crystal, space group, system, method, remark, result
VPd6Au2, "C2/m, no. 12", -, WC, -, DOS near EF (about ±0.2 eV) 0.951 states/eV per atom; spin polarization around the Fermi energy 43.59 %; highest spin magnetic moment among all atomic sites 1.192 μB
Ta4HfW5, "P4/mmm, no. 123", -, vdW-DF, -, DOS near EF (about ±0.2 eV) 0.885 states/eV per atom
beta-AgAlO2, -, "+1% equibiaxial strain in (001), other strain components zero", HSE06, -, calculated lowest direct band-gap energy E_dir 2.637 eV; median of the optical transition energies 9.897 eV
C2H5Cl, "P21/c, no. 14", at 2 GPa, r²SCAN+D3(BJ), without LO-TO splitting, ω_max(Γ) 3193 1/cm